Calculated properties

formula, space group, case, method, remark, result
m-ZrO2, -, "lanthanum–silicon defect pair (La_Zr–Si_Zr), charge 0, spin 1/2, about C1 symmetry, nucleus: O with 1 O at 2.13 Å and 3 Zr at 2.19 to 2.27 Å, with the most spin", r²SCAN on HSE06 geometries, "a lower, rearranged state exists", quadrupole coupling eQVzz/h of ¹⁷O -10.7 MHz; net spin on the atom (in its Voronoi cell) 0.667 electrons
tetragonal HfSiO4, I41/amd, "iron substitutional on hafnium, charge -1, spin 5/2, about D2d symmetry, nucleus: O with 1 Si at 1.62 Å, 1 Fe at 2.07 Å and 1 Hf at 2.23 Å, 2.07 Å from the atom with the most spin, mean of 4 alike", r²SCAN on HSE06 geometries, "the sign means little, as η is near 1", quadrupole coupling eQVzz/h of ¹⁷O 3.00 MHz
sinoite (Si2N2O), -, "aluminum–phosphorus defect pair (Al_Si–P_Si), charge +1, spin 1/2, about C1 symmetry, nucleus: O with 2 Si at 1.61 to 1.64 Å, 2.65 Å from the atom with the most spin", r²SCAN on HSE06 geometries, -, quadrupole coupling eQVzz/h of ¹⁷O -4.74 MHz; net spin on the atom (in its Voronoi cell) 0.027 electrons
monoclinic HfO2, P21/c, "Sc on Hf's site next to Ta on Hf's site, charge -1, spin 1/2, about C1 symmetry, nucleus: O with 1 Ta at 2.02 Å and 2 Hf at 2.07 to 2.12 Å, 2.02 Å from the atom with the most spin", HSE06, "the sign means little, as η is near 1", quadrupole coupling eQVzz/h of ¹⁷O -1.59 MHz; field-gradient asymmetry η 0.90
rutile TiO2, -, "technetium substitutional on titanium, charge +1, spin 1, about C2 symmetry, nucleus: O with 2 Ti at 1.95 to 1.96 Å and 1 Tc at 1.99 Å, 1.99 Å from the atom with the most spin, mean of 2 alike", DD-PBE0 on HSE06 geometries, "the sign means little, as η is near 1", quadrupole coupling eQVzz/h of ¹⁷O -2.85 MHz
β-Ga2O3, C2/m, "hafnium–lithium defect pair (Hf_Ga–Li_Ga), charge +1, spin 1, on the Ga site with 4 O at a mean 1.84 Å and the Ga site with 6 O at a mean 2.00 Å, about C1 symmetry, nucleus: O with 2 Ga at 1.89 to 2.01 Å and 1 Li at 1.93 Å, 2.99 Å from the atom with the most spin", r²SCAN on HSE06 geometries, -, quadrupole coupling eQVzz/h of ¹⁷O -11.1 MHz; net spin on the atom (in its Voronoi cell) 0.762 electrons
ZrHfO4, Pc, "yttrium–vacancy defect pair (Y_Zr–V_O), polar orthorhombic phase, Hf and Zr in alternate (001) planes, charge 0, spin 1/2, on the O site with 1 Hf and 2 Zr at a mean 2.11 Å, about C1 symmetry, nucleus: O with 2 Zr at 2.10 to 2.36 Å and 2 Hf at 2.17 to 2.20 Å, 2.2 Å from the atom with the most spin", r²SCAN on HSE06 geometries, "the sign means little, as η is near 1", quadrupole coupling eQVzz/h of ¹⁷O -0.94 MHz
wurtzite ZnO, P63mc, "silver–nitrogen defect pair (Ag_Zn–N_O), charge +1, spin 1/2, about Cs symmetry, nucleus: O with 1 N at 1.27 Å and 2 Zn at 2.10 Å, 1.27 Å from the atom with the most spin", r²SCAN on HSE06 geometries, this charge is never the stable one; the ground state is unsure, quadrupole coupling eQVzz/h of ¹⁷O -8.40 MHz; net spin on the atom (in its Voronoi cell) 0.303 electrons
alpha-Al2O3, -, "zirconium–hydrogen defect pair (Zr_Al–H_i), charge -2, spin 1, about C3 symmetry, nucleus: O with 4 Al at 1.84 to 2.00 Å, 3.21 Å from the atom with the most spin, mean of 3 alike", r²SCAN on HSE06 geometries, -, quadrupole coupling eQVzz/h of ¹⁷O 2.12 MHz; net spin on the atom (in its Voronoi cell) 0.027 electrons
bixbyite In2O3, -, "nitrogen–zinc defect pair (N_O–Zn_In), charge +1, spin 1/2, on the In site with 6 O at a mean 2.19 Å, about C1 symmetry, nucleus: O with 1 N at 1.37 Å, 1 Zn at 2.15 Å and 1 In at 2.49 Å, 1.37 Å from the atom with the most spin", r²SCAN on HSE06 geometries, -, quadrupole coupling eQVzz/h of ¹⁷O -10.9 MHz; net spin on the atom (in its Voronoi cell) 0.240 electrons
cubic Y2O3, Ia-3, "calcium–silicon defect pair (Ca_Y–Si_Y), charge -1, spin 1/2, on the Y site with 6 O at a mean 2.28 Å and the Y site with 6 O at a mean 2.28 Å, about C1 symmetry, nucleus: O with 4 Y at 2.21 to 2.30 Å, 4.18 Å from the atom with the most spin", PBEsol on HSE06 geometries, "this charge is never the stable one; the sign means little, as η is near 1", quadrupole coupling eQVzz/h of ¹⁷O 0.85 MHz
rutile GeO2, -, "gallium–vacancy defect pair (Ga_Ge–V_O), charge 0, spin 1/2, about Cs symmetry, nucleus: O with 3 Ge at 1.87 to 1.93 Å, 1.93 Å from the atom with the most spin, mean of 2 alike", r²SCAN on HSE06 geometries, this charge is never the stable one, quadrupole coupling eQVzz/h of ¹⁷O 7.75 MHz; net spin on the atom (in its Voronoi cell) 0.057 electrons